| Formula | Case | Method | Lowest optical phonon wavenumber at Γ [cm-1] |
|---|---|---|---|
| solid Al2(C7H17N2O)2(Me)4 (C7H17N2O has SMILES CN(C)CC([O-])CN(C)C) | molecular crystal, space group P-1, 1 formula unit per primitive cell, hypothetical packing copied from the In analogue, an ordered model of a disordered crystal | rev-vdW-DF2 | 40 |